β-Si3N4(0001) (NH2: 6.0 nm⁻², NH: 6.0 nm⁻²), band of the antisymmetric Si-N stretch of N bonded to Hf and two Si (one mode per cell) at the reacting site after the step N-HfCl3* + N2H4 → N-HfCl2(NHNH2)* + HCl (earlier: HfCl4 binds at N-H and loses Cl as HCl), in-plane cell area of 1.5 nm² by DFT (PBEsol) (remark: the product may have lower forms) → mean bond distance of the stretching bonds 1.703 angstrom
amorphous Ga-Zn oxide (Ga:Zn = 2:1), Ga atom (bonded to 4 O; 2.24 Å from the defect) at an O vacancy holding two H (charge 0; as two H on metals; the missing O was bonded to 2 Ga and 2 Zn; nearest metals Ga at 2.2 Å, Ga at 2.4 Å, Zn at 2.5 Å, Zn at 2.6 Å and Ga at 3.6 Å) by HSE06 on r2SCAN geometries (remark: such values missed their lab check; a learned potential made the glass) → quadrupole interaction constant C_Q of the ⁷¹Ga nucleus -12.6 MHz
quartz (SiO2) (No. 154), defect pair of an interstitial H atom and Sn on the Si site, global-minimum configuration found for each charge state by DD-r2SCAN (remark: not checked against measurements) → defect relaxation volume for q = 0 33.5 Å3
a-In-Ga-O (cation ratio In:Ga = 1:5), Ga atom (bonded to 4 O; 2.99 Å from the defect) at an O vacancy holding one H (charge +1; as H on metal; the missing O was bonded to 1 In and 2 Ga; nearest metals Ga at 2.0 Å, In at 2.1 Å, Ga at 3.0 Å, Ga at 3.1 Å and Ga at 3.6 Å) by LAK on r2SCAN geometries (remark: such values missed their lab check; a learned potential made the glass) → quadrupole interaction constant C_Q of the ⁷¹Ga nucleus 23.2 MHz